Crystal; Space group; System; Functional; Displacement d_max of the most displaced host atom [Å]
GeSb2Se2Te2; R3m; neutral Te_i, supercell size: 28 atoms; rev-vdW-DF2; 1.251
FeNi; R-3m; neutral O_i, supercell size: 32 atoms; PBEsol; 0.130
ThCr2Si2-type LaPd2As2; -; neutral La_i, supercell size: 25 atoms; PBE; 2.191
MgZn2O3; P3m1; neutral Zn interstitial, under +0.75% of biaxial strain in the (0001) plane ({111} on the underlying cubic axes), 24-atom cell; PBE; 0.172